amorphous Al₂O₃ surface with an OH density of 7.2 nm⁻², reaction [C11H19O2]* + Mo(CO)6 → [C11H19O2]Mo(CO)5* + CO at a full inhibitor layer of 2,2,6,6-tetramethyl-3,5-heptanedione (enol) (bound by Hthd + OH* → C11H19O2* + H2O; 1.8 per nm²), less one molecule per cell,, 1.11 nm² cell, gas at 10 Pa by transition-state theory on HSE06-D3(BJ)//r2SCAN+rVV10 (remark: not checked against measurements; one patch of a glass that a learned potential made; the slab has a lower form; with estimated vibrations) -> log10 of the surface reaction rate constant relative to the adsorbed state, k in s⁻¹, T = 250 °C -6.0
amorphous HfO2 with 6.7 OH per nm², reaction O-H* + HfCp(NMe2)3 → O-Hf(C5H5)(NMe2)2* + HNMe2 (HfCp(NMe2)3 = (cyclopentadienyl)tris(dimethylamido)hafnium) at a full inhibitor layer of ethanethiol (bound by EtSH + OH* → C2H5S* + H2O; 3.3 per nm²), less one molecule per cell,, 1.19 nm² cell, gas at 10 Pa by transition-state theory on HSE06-D3(BJ)//r2SCAN+rVV10 (remark: not checked against measurements; a lower path may exist; one patch of a glass that a learned potential made; with estimated vibrations) -> log10 of the surface reaction rate constant relative to the adsorbed state, k in s⁻¹, T = 250 °C -5.3
pristine Ru(0001), reaction BuSH → C4H9S* + H* (by C-H scission; BuSH = butanethiol), 1.01 nm² cell, gas at 10 Pa by transition-state theory on optB88-vdW//r2SCAN+rVV10 (remark: r2SCAN+rVV10 missed its lab check on sticking probabilities; with estimated vibrations) -> log10 of the surface reaction rate constant relative to the adsorbed state, k in s⁻¹, T = 250 °C 7.2
amorphous Si3N4 with 4.3 NH2 and 4.3 NH per nm², reaction N-H* + Ru(tmm)(CO)3 → N-Ru(CO)3(tmm·H)* (Ru(tmm)(CO)3 = tricarbonyl(trimethylenemethane)ruthenium) at a full inhibitor layer of acetylacetone (enol) (bound by Hacac + NH2* → C5H7O2* + NH3; 3.4 per nm²), 1.16 nm² cell, gas at 10 Pa by transition-state theory on HSE06-D3(BJ)//r2SCAN+rVV10 (remark: not checked against measurements; from a constrained structure, not a true saddle; its edge-sharing tetrahedra may be unusually reactive; one patch of a glass that a learned potential made; the slab has a lower form; with estimated vibrations) -> log10 of the surface reaction rate constant relative to the adsorbed state, k in s⁻¹, T = 250 °C -27.2
amorphous SiO₂ surface with an OH density of 4.1 nm⁻², reaction O-H* + Ru(PhEt)(Et-chd) → O-Ru(Et-chd)(PhEt·H)* (Ru(PhEt)(Et-chd) = (1-ethyl-1,4-cyclohexadiene)(ethylbenzene)ruthenium), 1.45 nm² cell, gas at 10 Pa by transition-state theory on HSE06-D3(BJ)//r2SCAN+rVV10 (remark: r2SCAN+rVV10 missed its lab check on sticking probabilities; a lower path may exist; an approximate top, which may be no true saddle; one patch of a glass that a learned potential made; the adsorbed and transition states count from slightly different forms of the surface; the slab has a lower form; with estimated vibrations) -> log10 of the surface reaction rate constant relative to the adsorbed state, k in s⁻¹, T = 250 °C -0.5